Relaxed structures from a DFT study of NH2NH adsorbed on Ir(211) precovered with 1.6 acac per nm²

They can include metastable forms and reference structures, such as a clean host or a free molecule. Learned potentials proposed many of the starting structures, and made any amorphous part.

A slab (C15H24Ir120N2O6), relaxed in rev-vdW-DF2 with the first 60 atoms held:
167
Lattice="13.643 0 0 -2.7286 13.3674 0 0 0 27.5" pbc="T T F"
Ir 6.822 0 6
Ir -0.273 1.337 6
Ir 6.276 2.674 6
Ir -0.819 4.01 6
Ir 5.73 5.347 6
Ir -1.364 6.684 6
Ir 5.184 8.02 6
Ir -1.91 9.357 6
Ir 4.639 10.694 6
Ir -2.456 12.031 6
Ir 2.183 0.446 6.788
Ir 8.732 1.782 6.788
Ir 1.637 3.119 6.788
Ir 8.186 4.456 6.788
Ir 1.091 5.792 6.788
Ir 7.64 7.129 6.788
Ir 0.546 8.466 6.788
Ir 7.094 9.803 6.788
Ir 0 11.139 6.788
Ir 6.549 12.476 6.788
Ir 11.187 0.891 7.575
Ir 4.093 2.228 7.575
Ir 10.642 3.565 7.575
Ir 3.547 4.901 7.575
Ir 10.096 6.238 7.575
Ir 3.002 7.575 7.575
Ir 9.55 8.912 7.575
Ir 2.456 10.248 7.575
Ir 9.004 11.585 7.575
Ir 1.91 12.922 7.575
Ir 0 0 8.363
Ir 6.549 1.337 8.363
Ir -0.546 2.674 8.363
Ir 6.003 4.01 8.363
Ir -1.091 5.347 8.363
Ir 5.457 6.684 8.363
Ir -1.637 8.02 8.363
Ir 4.912 9.357 8.363
Ir -2.183 10.694 8.363
Ir 4.366 12.031 8.363
Ir 9.004 0.446 9.151
Ir 1.91 1.782 9.151
Ir 8.459 3.119 9.151
Ir 1.364 4.456 9.151
Ir 7.913 5.792 9.151
Ir 0.819 7.129 9.151
Ir 7.367 8.466 9.151
Ir 0.273 9.803 9.151
Ir 6.822 11.139 9.151
Ir -0.273 12.476 9.151
Ir 4.366 0.891 9.938
Ir 10.914 2.228 9.938
Ir 3.82 3.565 9.938
Ir 10.369 4.901 9.938
Ir 3.274 6.238 9.938
Ir 9.823 7.575 9.938
Ir 2.729 8.912 9.938
Ir 9.277 10.248 9.938
Ir 2.183 11.585 9.938
Ir 8.732 12.922 9.938
Ir 6.796 -0.001 10.715
Ir 13.332 1.327 10.72
Ir 6.244 2.668 10.723
Ir 12.799 4.01 10.714
Ir 5.702 5.342 10.711
Ir 12.245 6.677 10.717
Ir 5.15 8.017 10.713
Ir 11.705 9.355 10.718
Ir 4.613 10.691 10.712
Ir 11.16 12.027 10.716
Ir 2.149 0.439 11.458
Ir 8.708 1.778 11.459
Ir 1.604 3.109 11.461
Ir 8.158 4.454 11.465
Ir 1.069 5.793 11.453
Ir 7.607 7.124 11.451
Ir 0.509 8.46 11.456
Ir 7.064 9.802 11.46
Ir -0.022 11.139 11.455
Ir 6.528 12.476 11.451
Ir 4.107 2.206 12.324
Ir 10.654 3.569 12.278
Ir 3.558 4.895 12.254
Ir 10.098 6.241 12.326
Ir 3.009 7.591 12.32
Ir 9.552 8.906 12.267
Ir 2.457 10.249 12.261
Ir 9.009 11.589 12.3
Ir 1.917 12.925 12.296
Ir 11.192 0.889 12.352
Ir 13.64 0.001 13.131
Ir 6.568 1.332 13.137
Ir -0.537 2.672 13.088
Ir 6.012 4.01 13.12
Ir -1.069 5.351 13.112
Ir 5.458 6.682 13.107
Ir -1.634 8.011 13.119
Ir 4.925 9.361 13.13
Ir -2.166 10.693 13.122
Ir 4.359 12.03 13.102
Ir 8.995 0.442 13.777
Ir 1.907 1.782 13.789
Ir 8.437 3.11 13.751
Ir 1.333 4.453 13.766
Ir 7.889 5.812 13.786
Ir 0.827 7.139 13.79
Ir 7.324 8.441 13.764
Ir 0.235 9.779 13.762
Ir 6.761 11.157 13.766
Ir -0.336 12.49 13.768
Ir 3.207 6.218 14.542
Ir 9.192 10.223 14.54
Ir 2.095 11.561 14.535
Ir 4.313 0.865 14.557
Ir 3.723 3.566 14.56
Ir 10.309 4.902 14.579
Ir 9.725 7.575 14.573
Ir 2.648 8.914 14.581
Ir 8.67 12.884 14.563
Ir 10.819 2.202 14.652
O 12.447 2.73 15.997
H 5.261 6.132 16.149
N 4.4 4.254 16.3
N 4.33 5.701 16.279
H -1.496 10.032 16.293
H 5.069 11.467 16.282
O 9.815 2.693 16.409
O 10.171 8.26 16.427
O 3.134 9.645 16.408
C 10.051 9.62 16.406
C 2.982 11 16.39
C 12.392 3.871 16.541
H 5.364 3.972 16.522
C 11.206 4.702 16.514
O 4.256 0.55 16.63
C 9.894 4.028 16.554
H 0.428 5.142 16.598
C 8.68 10.167 16.589
C 1.594 11.506 16.591
O 8.629 12.577 16.634
H 11.164 11.438 16.795
H 4.056 12.844 16.789
H 7.815 4.354 16.932
H 7.957 9.398 16.895
C 11.277 10.348 16.89
H 0.905 10.715 16.914
C 4.189 11.757 16.877
H 11.284 5.671 17.018
H 3.897 6.051 17.142
C -0.022 4.359 17.24
C 8.439 11.469 17.212
C 1.307 12.804 17.192
H 0.706 3.547 17.353
C 8.784 4.625 17.38
H 8.868 5.719 17.428
H 11.463 10.082 17.948
H 4.375 11.494 17.935
H -0.264 4.819 18.209
H 8.823 4.205 18.4
H -0.414 12.57 18.416
C 0.65 12.841 18.54
H 6.878 11.083 18.607
C 7.896 11.508 18.608
H 3.43 0.484 18.962
H 7.851 12.541 18.973
H 1.095 12.107 19.227
H 8.502 10.884 19.283

A slab (C15H24Ir120N2O6), relaxed in rev-vdW-DF2 with the first 60 atoms held:
167
Lattice="13.643 0 0 -2.7286 13.3674 0 0 0 27.5" pbc="T T F"
Ir 6.822 0 6
Ir -0.273 1.337 6
Ir 6.276 2.674 6
Ir -0.819 4.01 6
Ir 5.73 5.347 6
Ir -1.364 6.684 6
Ir 5.184 8.02 6
Ir -1.91 9.357 6
Ir 4.639 10.694 6
Ir -2.456 12.031 6
Ir 2.183 0.446 6.788
Ir 8.732 1.782 6.788
Ir 1.637 3.119 6.788
Ir 8.186 4.456 6.788
Ir 1.091 5.792 6.788
Ir 7.64 7.129 6.788
Ir 0.546 8.466 6.788
Ir 7.094 9.803 6.788
Ir 0 11.139 6.788
Ir 6.549 12.476 6.788
Ir 11.187 0.891 7.575
Ir 4.093 2.228 7.575
Ir 10.642 3.565 7.575
Ir 3.547 4.901 7.575
Ir 10.096 6.238 7.575
Ir 3.002 7.575 7.575
Ir 9.55 8.912 7.575
Ir 2.456 10.248 7.575
Ir 9.004 11.585 7.575
Ir 1.91 12.922 7.575
Ir 0 0 8.363
Ir 6.549 1.337 8.363
Ir -0.546 2.674 8.363
Ir 6.003 4.01 8.363
Ir -1.091 5.347 8.363
Ir 5.457 6.684 8.363
Ir -1.637 8.02 8.363
Ir 4.912 9.357 8.363
Ir -2.183 10.694 8.363
Ir 4.366 12.031 8.363
Ir 9.004 0.446 9.151
Ir 1.91 1.782 9.151
Ir 8.459 3.119 9.151
Ir 1.364 4.456 9.151
Ir 7.913 5.792 9.151
Ir 0.819 7.129 9.151
Ir 7.367 8.466 9.151
Ir 0.273 9.803 9.151
Ir 6.822 11.139 9.151
Ir -0.273 12.476 9.151
Ir 4.366 0.891 9.938
Ir 10.914 2.228 9.938
Ir 3.82 3.565 9.938
Ir 10.369 4.901 9.938
Ir 3.274 6.238 9.938
Ir 9.823 7.575 9.938
Ir 2.729 8.912 9.938
Ir 9.277 10.248 9.938
Ir 2.183 11.585 9.938
Ir 8.732 12.922 9.938
Ir 6.794 0.002 10.712
Ir 13.343 1.332 10.716
Ir 6.25 2.674 10.717
Ir 12.798 4.01 10.719
Ir 5.696 5.34 10.718
Ir 12.248 6.676 10.721
Ir 5.16 8.019 10.713
Ir 11.701 9.352 10.72
Ir 4.605 10.686 10.713
Ir 11.156 12.023 10.723
Ir 8.708 1.784 11.449
Ir 2.148 0.444 11.461
Ir 1.612 3.115 11.455
Ir 8.158 4.451 11.457
Ir 1.065 5.786 11.461
Ir 7.611 7.118 11.456
Ir 0.512 8.464 11.46
Ir 7.07 9.806 11.458
Ir -0.028 11.132 11.452
Ir 6.513 12.47 11.453
Ir 11.19 0.884 12.265
Ir 4.097 2.232 12.297
Ir 10.649 3.568 12.297
Ir 3.558 4.882 12.327
Ir 10.113 6.224 12.333
Ir 3.014 7.568 12.261
Ir 9.555 8.907 12.281
Ir 2.463 10.263 12.317
Ir 9.015 11.587 12.338
Ir 1.91 12.922 12.263
Ir 6.559 1.343 13.119
Ir 13.094 2.674 13.106
Ir 6.011 4.02 13.135
Ir -1.066 5.348 13.144
Ir 5.465 6.68 13.116
Ir -1.62 8.021 13.122
Ir 4.928 9.367 13.116
Ir -2.176 10.683 13.124
Ir 4.36 12.032 13.113
Ir -2.715 13.361 13.133
Ir 8.958 0.434 13.758
Ir 1.852 1.8 13.77
Ir 8.4 3.125 13.764
Ir 1.357 4.455 13.789
Ir 7.911 5.799 13.788
Ir 0.79 7.131 13.775
Ir 7.328 8.446 13.751
Ir 0.283 9.813 13.792
Ir 6.785 11.172 13.78
Ir -0.313 12.45 13.763
Ir 4.283 0.87 14.536
Ir 10.828 2.205 14.54
Ir 2.676 8.898 14.544
Ir 3.766 3.54 14.561
Ir 10.314 4.867 14.557
Ir 3.194 6.253 14.567
Ir 9.753 7.571 14.56
Ir 9.163 10.211 14.585
Ir 2.093 11.588 14.578
Ir 8.635 12.938 14.567
H 7.249 0.693 16.282
H 0.144 2.035 16.303
N 3.898 6.97 16.283
N 3.697 8.4 16.34
O 11.816 0.25 16.421
C 5.155 0.282 16.398
C 11.691 1.609 16.408
H 4.896 6.779 16.439
O 10.15 8.144 16.437
H -1.606 10.024 16.407
O 2.552 12.293 16.413
H 4.597 8.918 16.474
C 9.957 9.488 16.533
C 3.78 0.821 16.588
C 10.316 2.148 16.59
O 3.733 3.232 16.634
O 10.245 4.56 16.629
H 7.56 7.112 16.604
C 8.614 10.02 16.67
H 6.268 2.101 16.785
H 12.798 3.43 16.815
H 3.065 0.049 16.903
C 6.381 1.011 16.881
H 9.604 1.372 16.901
C 12.912 2.341 16.899
O 6.272 9.77 16.877
C 7.384 9.23 16.964
C 11.157 10.254 17.025
H 8.535 11.048 17.044
H 10.973 11.338 17.003
H 3.071 8.614 17.126
C 3.541 2.122 17.211
C 10.055 3.45 17.204
C 7.483 7.804 17.461
H 6.569 0.743 17.937
H 13.09 2.07 17.956
H 6.573 7.572 18.031
H 8.381 7.638 18.07
H 11.373 9.942 18.063
H 8.415 3.156 18.526
H 1.96 1.78 18.592
C 2.997 2.159 18.607
C 9.468 3.486 18.583
H 2.993 3.185 18.992
H 9.495 4.506 18.984
H 3.569 1.496 19.272
H 9.987 2.789 19.257

A slab (C15H24Ir120N2O6), relaxed in rev-vdW-DF2 with the first 60 atoms held:
167
Lattice="13.643 0 0 -2.7286 13.3674 0 0 0 27.5" pbc="T T F"
Ir 6.822 0 6
Ir -0.273 1.337 6
Ir 6.276 2.674 6
Ir -0.819 4.01 6
Ir 5.73 5.347 6
Ir -1.364 6.684 6
Ir 5.184 8.02 6
Ir -1.91 9.357 6
Ir 4.639 10.694 6
Ir -2.456 12.031 6
Ir 2.183 0.446 6.788
Ir 8.732 1.782 6.788
Ir 1.637 3.119 6.788
Ir 8.186 4.456 6.788
Ir 1.091 5.792 6.788
Ir 7.64 7.129 6.788
Ir 0.546 8.466 6.788
Ir 7.094 9.803 6.788
Ir 0 11.139 6.788
Ir 6.549 12.476 6.788
Ir 11.187 0.891 7.575
Ir 4.093 2.228 7.575
Ir 10.642 3.565 7.575
Ir 3.547 4.901 7.575
Ir 10.096 6.238 7.575
Ir 3.002 7.575 7.575
Ir 9.55 8.912 7.575
Ir 2.456 10.248 7.575
Ir 9.004 11.585 7.575
Ir 1.91 12.922 7.575
Ir 0 0 8.363
Ir 6.549 1.337 8.363
Ir -0.546 2.674 8.363
Ir 6.003 4.01 8.363
Ir -1.091 5.347 8.363
Ir 5.457 6.684 8.363
Ir -1.637 8.02 8.363
Ir 4.912 9.357 8.363
Ir -2.183 10.694 8.363
Ir 4.366 12.031 8.363
Ir 9.004 0.446 9.151
Ir 1.91 1.782 9.151
Ir 8.459 3.119 9.151
Ir 1.364 4.456 9.151
Ir 7.913 5.792 9.151
Ir 0.819 7.129 9.151
Ir 7.367 8.466 9.151
Ir 0.273 9.803 9.151
Ir 6.822 11.139 9.151
Ir -0.273 12.476 9.151
Ir 4.366 0.891 9.938
Ir 10.914 2.228 9.938
Ir 3.82 3.565 9.938
Ir 10.369 4.901 9.938
Ir 3.274 6.238 9.938
Ir 9.823 7.575 9.938
Ir 2.729 8.912 9.938
Ir 9.277 10.248 9.938
Ir 2.183 11.585 9.938
Ir 8.732 12.922 9.938
Ir 13.343 1.334 10.712
Ir 6.24 2.663 10.72
Ir 12.8 4.012 10.721
Ir 5.702 5.346 10.713
Ir 12.245 6.676 10.72
Ir 5.154 8.016 10.716
Ir 11.705 9.354 10.716
Ir 4.611 10.689 10.717
Ir 11.155 12.023 10.714
Ir 4.067 13.365 10.717
Ir 0.514 8.461 11.448
Ir 6.523 12.471 11.45
Ir 2.154 0.443 11.459
Ir 8.703 1.78 11.458
Ir 1.621 3.115 11.452
Ir 8.153 4.447 11.461
Ir 1.066 5.794 11.463
Ir 7.618 7.122 11.457
Ir 7.06 9.802 11.465
Ir -0.028 11.137 11.456
Ir 11.19 0.885 12.265
Ir 4.098 2.225 12.35
Ir 10.651 3.573 12.3
Ir 3.557 4.905 12.278
Ir 10.109 6.221 12.324
Ir 3.005 7.579 12.329
Ir 9.555 8.908 12.262
Ir 2.459 10.245 12.265
Ir 9.015 11.603 12.313
Ir 1.918 12.925 12.299
Ir 13.635 0.002 13.106
Ir 6.566 1.333 13.15
Ir -0.532 2.672 13.11
Ir 5.992 4.011 13.084
Ir -1.071 5.352 13.143
Ir 5.471 6.679 13.117
Ir 12.006 8.014 13.127
Ir 4.918 9.361 13.122
Ir -2.171 10.7 13.134
Ir 4.377 12.023 13.112
Ir 1.34 4.439 13.744
Ir 8.964 0.423 13.762
Ir 1.905 1.784 13.778
Ir 8.406 3.13 13.768
Ir 7.894 5.793 13.777
Ir 0.793 7.153 13.782
Ir 7.309 8.452 13.773
Ir 0.23 9.78 13.761
Ir 6.833 11.15 13.79
Ir -0.335 12.492 13.768
Ir 10.838 2.203 14.53
Ir 9.735 7.573 14.547
Ir 2.092 11.557 14.537
Ir 4.312 0.854 14.561
Ir 10.301 4.892 14.562
Ir 3.201 6.237 14.577
Ir 2.632 8.916 14.573
Ir 9.192 10.201 14.552
Ir 8.651 12.91 14.582
Ir 3.725 3.537 14.656
O 5.351 4.106 16.01
N 9.816 8.96 16.104
H -1.842 9.06 16.09
H 0.175 2.113 16.287
H 5.037 11.421 16.326
O 11.877 0.276 16.399
C 11.727 1.631 16.39
O 2.705 4.015 16.403
O 3.08 9.613 16.423
C 2.943 10.971 16.409
C 5.268 5.251 16.54
C 4.057 6.045 16.532
O 4.236 0.534 16.628
C 10.338 2.137 16.582
O 10.235 4.549 16.641
C 2.76 5.35 16.555
C 1.558 11.49 16.587
H 12.787 3.475 16.799
H 9.095 8.819 16.817
N 11.057 9.214 16.785
H 4.02 12.802 16.826
H 9.644 1.346 16.895
C 12.932 2.389 16.878
H 7.375 5.225 16.941
H 0.661 5.674 16.873
H 0.855 10.704 16.891
C 4.152 11.715 16.911
H 6.605 6.845 17.011
H 4.113 7.016 17.035
H 11.08 10.217 17.015
C 10.055 3.429 17.202
C 6.479 5.778 17.249
C 1.265 12.789 17.184
C 1.619 5.932 17.348
H 1.701 7.025 17.418
H 13.125 2.122 17.933
H 4.328 11.445 17.968
H 6.341 5.689 18.34
H -0.509 12.644 18.337
H 1.629 5.498 18.364
H 8.42 3.078 18.518
C 0.566 12.835 18.509
C 9.462 3.44 18.58
H 3.392 0.464 18.955
H 9.46 4.457 18.99
H 10.001 2.754 19.249
H 0.934 12.058 19.193

A slab (C15H24Ir120N2O6), relaxed in rev-vdW-DF2 with the first 60 atoms held:
167
Lattice="13.643 0 0 -2.7286 13.3674 0 0 0 27.5" pbc="T T F"
Ir 6.822 0 6
Ir -0.273 1.337 6
Ir 6.276 2.674 6
Ir -0.819 4.01 6
Ir 5.73 5.347 6
Ir -1.364 6.684 6
Ir 5.184 8.02 6
Ir -1.91 9.357 6
Ir 4.639 10.694 6
Ir -2.456 12.031 6
Ir 2.183 0.446 6.788
Ir 8.732 1.782 6.788
Ir 1.637 3.119 6.788
Ir 8.186 4.456 6.788
Ir 1.091 5.792 6.788
Ir 7.64 7.129 6.788
Ir 0.546 8.466 6.788
Ir 7.094 9.803 6.788
Ir 0 11.139 6.788
Ir 6.549 12.476 6.788
Ir 11.187 0.891 7.575
Ir 4.093 2.228 7.575
Ir 10.642 3.565 7.575
Ir 3.547 4.901 7.575
Ir 10.096 6.238 7.575
Ir 3.002 7.575 7.575
Ir 9.55 8.912 7.575
Ir 2.456 10.248 7.575
Ir 9.004 11.585 7.575
Ir 1.91 12.922 7.575
Ir 0 0 8.363
Ir 6.549 1.337 8.363
Ir -0.546 2.674 8.363
Ir 6.003 4.01 8.363
Ir -1.091 5.347 8.363
Ir 5.457 6.684 8.363
Ir -1.637 8.02 8.363
Ir 4.912 9.357 8.363
Ir -2.183 10.694 8.363
Ir 4.366 12.031 8.363
Ir 9.004 0.446 9.151
Ir 1.91 1.782 9.151
Ir 8.459 3.119 9.151
Ir 1.364 4.456 9.151
Ir 7.913 5.792 9.151
Ir 0.819 7.129 9.151
Ir 7.367 8.466 9.151
Ir 0.273 9.803 9.151
Ir 6.822 11.139 9.151
Ir -0.273 12.476 9.151
Ir 4.366 0.891 9.938
Ir 10.914 2.228 9.938
Ir 3.82 3.565 9.938
Ir 10.369 4.901 9.938
Ir 3.274 6.238 9.938
Ir 9.823 7.575 9.938
Ir 2.729 8.912 9.938
Ir 9.277 10.248 9.938
Ir 2.183 11.585 9.938
Ir 8.732 12.922 9.938
Ir 6.791 -0.001 10.722
Ir 13.346 1.331 10.71
Ir 6.247 2.665 10.722
Ir 12.796 4.011 10.715
Ir 5.702 5.342 10.713
Ir 12.248 6.677 10.718
Ir 5.162 8.021 10.709
Ir 11.71 9.353 10.71
Ir 4.605 10.685 10.718
Ir 11.158 12.025 10.718
Ir 1.615 3.108 11.448
Ir 1.066 5.784 11.448
Ir 2.159 0.434 11.487
Ir 8.709 1.78 11.455
Ir 8.156 4.451 11.46
Ir 7.62 7.124 11.458
Ir 0.521 8.463 11.453
Ir 7.059 9.802 11.47
Ir -0.032 11.144 11.483
Ir 6.51 12.47 11.459
Ir 11.19 0.887 12.266
Ir 4.099 2.238 12.346
Ir 10.646 3.577 12.299
Ir 3.547 4.888 12.295
Ir 10.113 6.224 12.328
Ir 3.01 7.572 12.264
Ir 9.556 8.91 12.26
Ir 2.471 10.238 12.32
Ir 9.017 11.608 12.315
Ir 1.906 12.92 12.291
Ir 0.006 0.005 13.107
Ir 6.568 1.34 13.139
Ir 13.093 2.679 13.108
Ir 6.004 4.017 13.111
Ir -1.072 5.349 13.144
Ir 5.48 6.69 13.1
Ir -1.629 8.028 13.129
Ir 4.907 9.361 13.137
Ir -2.179 10.683 13.102
Ir 4.37 12.022 13.119
Ir 0.773 7.123 13.75
Ir 8.965 0.426 13.766
Ir 1.856 1.815 13.77
Ir 8.403 3.131 13.768
Ir 1.322 4.435 13.761
Ir 7.895 5.799 13.781
Ir 7.314 8.455 13.774
Ir 0.286 9.785 13.777
Ir 6.836 11.153 13.794
Ir -0.302 12.462 13.836
Ir 10.829 2.204 14.529
Ir 3.222 6.248 14.513
Ir 2.15 11.565 14.55
Ir 4.282 0.875 14.59
Ir 3.781 3.583 14.58
Ir 10.302 4.894 14.563
Ir 9.745 7.58 14.55
Ir 2.65 8.865 14.592
Ir 9.194 10.206 14.554
Ir 8.661 12.912 14.587
O -0.84 12.425 15.93
H -1.782 9.018 16.05
N 9.87 8.98 16.093
H 0.159 2.196 16.286
H 6.524 5.391 16.345
O 11.912 0.313 16.394
C 11.726 1.663 16.385
H 6.198 3.646 16.504
C 4.027 6.288 16.48
C 2.694 6.871 16.546
H 4.859 6.998 16.538
O 2.648 8.241 16.512
O 2.258 12.004 16.493
C 2.178 13.355 16.53
H 7.006 0.415 16.576
C 3.586 0.643 16.588
C 10.327 2.137 16.585
O 10.21 4.548 16.636
C 4.425 4.88 16.557
O 3.59 3.871 16.666
N 11.128 9.249 16.735
H 12.738 3.538 16.778
C 5.887 4.642 16.841
H 0.578 6.572 16.763
H 9.167 8.848 16.826
C -0.355 13.206 16.783
H 9.652 1.332 16.903
C 12.909 2.457 16.874
H 11.193 10.265 16.887
H 1.575 5.126 17.142
C 6.105 0.642 17.167
H 3.587 1.582 17.155
H 5.976 1.729 17.234
C 10.016 3.428 17.192
C 1.517 6.22 17.217
H 13.098 2.211 17.935
H 6.04 4.727 17.934
H -2.092 12.958 18.017
C -1.045 13.273 18.112
H 6.24 0.225 18.18
H 1.514 6.513 18.282
H 1.745 0.918 18.534
H 8.345 3.063 18.457
C 9.379 3.441 18.55
H -0.52 12.594 18.807
H 9.348 4.46 18.951
H 9.903 2.766 19.242

A slab (C15H21Ir120O6), relaxed in rev-vdW-DF2 with the first 60 atoms held:
162
Lattice="13.643 0 0 -2.7286 13.3674 0 0 0 27.5" pbc="T T F"
Ir 6.822 0 6
Ir -0.273 1.337 6
Ir 6.276 2.674 6
Ir -0.819 4.01 6
Ir 5.73 5.347 6
Ir -1.364 6.684 6
Ir 5.184 8.02 6
Ir -1.91 9.357 6
Ir 4.639 10.694 6
Ir -2.456 12.031 6
Ir 2.183 0.446 6.788
Ir 8.732 1.782 6.788
Ir 1.637 3.119 6.788
Ir 8.186 4.456 6.788
Ir 1.091 5.792 6.788
Ir 7.64 7.129 6.788
Ir 0.546 8.466 6.788
Ir 7.094 9.803 6.788
Ir 0 11.139 6.788
Ir 6.549 12.476 6.788
Ir 11.187 0.891 7.575
Ir 4.093 2.228 7.575
Ir 10.642 3.565 7.575
Ir 3.547 4.901 7.575
Ir 10.096 6.238 7.575
Ir 3.002 7.575 7.575
Ir 9.55 8.912 7.575
Ir 2.456 10.248 7.575
Ir 9.004 11.585 7.575
Ir 1.91 12.922 7.575
Ir 0 0 8.363
Ir 6.549 1.337 8.363
Ir -0.546 2.674 8.363
Ir 6.003 4.01 8.363
Ir -1.091 5.347 8.363
Ir 5.457 6.684 8.363
Ir -1.637 8.02 8.363
Ir 4.912 9.357 8.363
Ir -2.183 10.694 8.363
Ir 4.366 12.031 8.363
Ir 9.004 0.446 9.151
Ir 1.91 1.782 9.151
Ir 8.459 3.119 9.151
Ir 1.364 4.456 9.151
Ir 7.913 5.792 9.151
Ir 0.819 7.129 9.151
Ir 7.367 8.466 9.151
Ir 0.273 9.803 9.151
Ir 6.822 11.139 9.151
Ir -0.273 12.476 9.151
Ir 4.366 0.891 9.938
Ir 10.914 2.228 9.938
Ir 3.82 3.565 9.938
Ir 10.369 4.901 9.938
Ir 3.274 6.238 9.938
Ir 9.823 7.575 9.938
Ir 2.729 8.912 9.938
Ir 9.277 10.248 9.938
Ir 2.183 11.585 9.938
Ir 8.732 12.922 9.938
Ir 6.796 0 10.713
Ir 13.342 1.332 10.716
Ir 6.25 2.674 10.718
Ir 12.797 4.01 10.716
Ir 5.699 5.347 10.722
Ir 12.246 6.676 10.719
Ir 5.159 8.019 10.721
Ir 11.701 9.352 10.718
Ir 4.61 10.681 10.718
Ir 11.156 12.024 10.719
Ir 8.709 1.784 11.448
Ir 2.148 0.444 11.457
Ir 1.61 3.113 11.453
Ir 8.156 4.453 11.457
Ir 1.06 5.784 11.459
Ir 7.615 7.123 11.457
Ir 0.508 8.462 11.464
Ir 7.071 9.803 11.46
Ir -0.032 11.133 11.452
Ir 6.514 12.47 11.453
Ir 11.19 0.881 12.266
Ir 4.097 2.227 12.297
Ir 10.646 3.571 12.298
Ir 3.563 4.865 12.303
Ir 10.109 6.226 12.337
Ir 3.011 7.572 12.263
Ir 9.556 8.909 12.29
Ir 2.461 10.28 12.293
Ir 9.013 11.586 12.332
Ir 1.912 12.925 12.26
Ir 6.558 1.341 13.12
Ir 13.094 2.676 13.108
Ir 6.003 4.021 13.136
Ir -1.078 5.348 13.136
Ir 5.461 6.687 13.146
Ir -1.629 8.02 13.116
Ir -2.172 10.685 13.122
Ir 4.36 12.028 13.116
Ir -2.713 13.361 13.127
Ir 4.922 9.365 13.151
Ir 8.959 0.434 13.757
Ir 1.855 1.797 13.769
Ir 8.396 3.123 13.762
Ir 1.344 4.454 13.78
Ir 7.899 5.793 13.784
Ir 0.8 7.125 13.781
Ir 7.332 8.463 13.766
Ir 0.285 9.813 13.788
Ir 6.793 11.167 13.782
Ir -0.308 12.454 13.762
Ir 4.285 0.87 14.534
Ir 10.828 2.207 14.535
Ir 3.171 6.242 14.503
Ir 2.646 8.862 14.505
Ir 3.749 3.56 14.561
Ir 10.303 4.864 14.559
Ir 9.73 7.569 14.563
Ir 9.213 10.245 14.586
Ir 2.101 11.57 14.581
Ir 8.637 12.939 14.566
H 6.961 8.092 16.23
H -1.423 9.391 16.214
H 7.25 0.67 16.29
H 0.166 2.088 16.285
C 5.152 0.274 16.4
O 11.869 0.275 16.39
C 11.72 1.629 16.396
O 2.543 12.285 16.404
O 9.978 8.026 16.494
C 10.087 9.373 16.534
C 3.782 0.82 16.584
C 10.337 2.142 16.59
O 3.718 3.231 16.634
O 10.243 4.552 16.627
C 8.948 10.243 16.733
H 6.276 2.083 16.8
H 12.799 3.466 16.805
H -2.096 10.962 16.754
H 3.061 0.052 16.894
C 6.383 0.992 16.887
H 9.643 1.353 16.911
C 12.931 2.378 16.883
C 11.471 9.871 16.861
H 9.218 11.249 17.075
C 3.549 2.122 17.215
C 10.066 3.442 17.205
C 7.581 9.891 17.244
C 7.096 8.465 17.266
H 7.836 7.796 17.73
O 6.883 10.802 17.678
H 6.13 8.421 17.782
H 6.568 0.713 17.94
H 13.117 2.105 17.939
H -1.948 9.593 17.906
H 8.421 3.205 18.524
C 3.05 2.15 18.627
C 9.49 3.476 18.587
H 2.053 1.679 18.664
H 2.977 3.181 18.993
H 9.568 4.484 19.009
H 9.972 2.736 19.242
H 3.704 1.554 19.282
